LDA predicts that a neutral P self-interstitial (P<sub>i</sub>) in Zr<sub>4</sub>GaPN<sub>2</sub> (P-6m2) (32 atoms per supercell) has a near-Fermi-level density of states (DOS, window half-width ≈ 0.4 eV) of 0.334 states/eV per atom.
GGA-PBEsol gives KSb<sub>2</sub>Se<sub>4</sub> (P-1) a unit-cell parameter a of 6.276 angstrom, a length of lattice vector b of 7.057 angstrom and a unit-cell edge length c of 9.399 angstrom.
HSE gives Zr substituting for Ni (ZrNi) in Ni<sub>2</sub>GeO<sub>4</sub> (Fd-3m) (substituted fraction x = 1/8) (remark: doubtful: it includes the strain energy of another functional's geometry) an energy of substitution of -0.70 eV.
SCAN+rVV10 predicts that Cd substituting for Hf (CdHf) in monoclinic HfO<sub>2</sub> (25% Cd substitution) has a total spin moment per cell of 2 μB and a maximum spin magnetic moment on a single atom of 0.499 μB.
HSE gives the ZnAlAsSe (11-20) surface (R3m) (6.0 Å thick layer) an E<sub>vac</sub> − E<sub>VBM</sub> of 6.00 eV.
r²SCAN predicts that Ca3PdIn3Ge2 (P31m) has a unit-cell parameter a of 7.350 angstrom and a unit-cell edge length c of 4.420 angstrom.
vdW-DF2 predicts that the (110) surface of La3Pt2NiZnSn2 (Amm2) (7.8 Å film) has a calculated energy gap of 0.00 eV.
HSE predicts that a neutral vacant Cd site (VCd) (site 1 of 4) in Cd<sub>4</sub>SnS<sub>4</sub>Se (R3m) (30 atoms per supercell) has a near-Fermi-level density of states (DOS, window half-width ≈ 0.4 eV) of 0.133 states/eV per atom.